Within optB88-vdW//rev-vdW-DF2, further H atom added to Mo(110) with an existing H coverage of 9.1 atoms nm⁻² (1.75 nm² cell) (remark: the same calculation in rev-vdW-DF2 missed its lab check on clean surfaces; the clean surface's cell may differ in width) is found to have a coverage-induced change in adsorption energy from the clean surface (positive if weaker) of -0.03 eV. N2H4 adsorbed on Ru(0001) precovered with 0.6 cymene per nm² (1.59 nm² cell, cymene: p-cymene) was studied in optB88-vdW//rev-vdW-DF2 (remark: the same calculation in rev-vdW-DF2 missed its lab check on clean surfaces; the clean surface's cell may differ in width), where its coverage-induced change in adsorption energy from the clean surface (positive if weaker) equals 0.26 eV.